Calculated properties

crystal, space group, case, method, remark, isotropic component of the ¹⁸³W hyperfine interaction [MHz]
wurtzite GaN, P63mc, "interstitial W, charge +3, spin 1/2, about Cs symmetry, nucleus: W with 5 N at 1.97 to 2.49 Å and 1 Ga at 2.40 Å, part of the defect and with the most spin", HSE06 hybrid DFT, "transition-metal guests' couplings missed their lab check; much of the isotropic part may be the PAW potential's error; the PAW potential made test molecules' isotropic parts too large; the orbital term is left out, and may be large; the isotropic part lacks core polarization; in a test radical the isotropic part was over 25% off the all-electron value", -157